DFT results

N12 predicts that a Fe dopant on a Ni site in Zn3Ni2Ca (P6/mmm, hexagonal) (1 out of 12) has a spin polarization near the Fermi level of -8.59 %, a total magnetic moment per cell of 1.262 Bohr magnetons and a largest on-site spin moment of 1.716 Bohr magnetons.
HSE gives the (110) surface plane of NiPt2CoFe4 (P4mm, tetragonal) (9.4 Å slab) (remark: doubtful) a spin polarization near the Fermi level of -1.54 %.
r²SCAN gives the (001) surface plane of CrNaF6 (Fm-3m, cubic) (12.2 Å slab) a spin polarization near the Fermi level of 100 % and a largest on-site spin moment of 0.996 Bohr magnetons.
r²SCAN+rVV10 predicts that a Pb dopant on a Sn site in SnFeNb6 (Pm-3, cubic) (1 out of 4) has a spin polarization near the Fermi level of 19.95 %, a total magnetic moment per cell of 5.673 Bohr magnetons and a largest on-site spin moment of 2.663 Bohr magnetons.
rev-vdW-DF2 gives CrSnO2 (P63/mmc) a spin polarization near the Fermi level of 34.62 % and a largest on-site spin moment of 2.860 Bohr magnetons.
GGA-PBEsol predicts that the (101) surface plane of Co2RhSc3 (P4/mmm, tetragonal) (11.8 Å slab) has a spin polarization near the Fermi level of 20.14 % and a largest on-site spin moment of 0.701 Bohr magnetons.
HSE predicts that the (110) surface plane of AlCo2Ir (P4/mmm, tetragonal) (7.4 Å slab) has a spin polarization near the Fermi level of 16.08 % and a largest on-site spin moment of 1.901 Bohr magnetons.
rVV10 gives MoNb2Se4Te2 (P3m1, trigonal) a spin polarization near the Fermi level of -5.86 % and a largest on-site spin moment of 0.338 Bohr magnetons.
HSE gives YPt2Ni3 (P6/mmm) (remark: doubtful) a spin polarization near the Fermi level of -35.07 % and a largest on-site spin moment of 0.930 Bohr magnetons.
GGA-PBEsol gives a Mn dopant on a Fe site in NiFeSr2O6 (Fm-3m, cubic) (1 out of 4) (remark: doubtful) a spin polarization near the Fermi level of -2.51 % and a total magnetic moment per cell of 14.75 Bohr magnetons.
r²SCAN gives VCa6O8 (I4/mmm, tetragonal) a spin polarization near the Fermi level of 100 % and a largest on-site spin moment of 1.012 Bohr magnetons.
r²SCAN gives the (111) surface of Co3Ni (Pm-3m) (8.0 Å film) (remark: doubtful) a spin polarization near the Fermi level of -63.85 %.
r²SCAN+rVV10 gives a Cr dopant on a Mo site (next to 4 S and 2 Se) in ordered MoVS1.5Se2.5 (Pm, monoclinic) (1 out of 4) a spin polarization near the Fermi level of -25.92 % and a largest on-site spin moment of 2.094 Bohr magnetons.
SOGGA predicts that Mo substituting for Cu (2-fold site) in Cu4O3 (I41/amd) (1 in 16) (remark: doubtful: the cells may be in different spin or electronic states, so their differences needn't come from the stated change) has a spin polarization near the Fermi level of 9.24 % and a total magnetic moment per cell of 3.277 Bohr magnetons.
r²SCAN gives InNi3 (P6_3/mmc, hexagonal) (remark: doubtful: the average over energy may be far from the value at the Fermi level itself, and can even change the other way) a spin polarization near the Fermi level of -40.40 %.
vdW-DF2 gives the (100) surface plane of GaPd2Mn (I4/mmm, tetragonal) (7.9 Å slab) (remark: doubtful) a spin polarization near the Fermi level of -13.91 %.
r²SCAN gives a neutral Fe-on-Si antisite (next to 1 Fe and 2 Si) in Hf3Fe2Si4 (C2/m, monoclinic) (simulation box of 36 atoms) (remark: doubtful) a spin polarization near the Fermi level of -1.48 % and a largest on-site spin moment of 1.968 Bohr magnetons.
GGA-PBEsol gives Fe substituting for Pd in PtPd6Ag (Fm-3m) (1 in 24) a spin polarization near the Fermi level of -6.56 % and a largest on-site spin moment of 3.386 Bohr magnetons.
r²SCAN gives the (100) surface plane of CuPd6Fe2 (Fmmm, orthorhombic) (5.8 Å slab) (remark: doubtful) a spin polarization near the Fermi level of -39.88 %.
WC predicts that the (110) surface plane of Al4Cu3Co (P4/mmm, tetragonal) (4.1 Å slab) (remark: doubtful) has a spin polarization near the Fermi level of -28.07 %.
GGA-PBEsol predicts that a Pt dopant on a Co site in CoFe3P4 (Pm, monoclinic) (1 out of 4) (remark: doubtful: the cells may be in different spin or electronic states, so their differences needn't come from the stated change) has a spin polarization near the Fermi level of -4.12 %, a total magnetic moment per cell of 0.546 Bohr magnetons and a largest on-site spin moment of 0.275 Bohr magnetons.
r²SCAN predicts that rhombohedral SmOF has a spin polarization near the Fermi level of 100 % and a largest on-site spin moment of 4.946 Bohr magnetons.
r²SCAN gives the (001) surface plane of Cu6NiPt5 (Immm, orthorhombic) (5.7 Å slab) a spin polarization near the Fermi level of -28.89 % and a largest on-site spin moment of 0.855 Bohr magnetons.
r²SCAN+rVV10 gives a Mn dopant on a Mo site (15-fold site) in Ni3Mo4 (Cmmm, orthorhombic) (1 out of 16) a spin polarization near the Fermi level of -2.01 %, a total magnetic moment per cell of 9.625 Bohr magnetons and a largest on-site spin moment of 3.765 Bohr magnetons.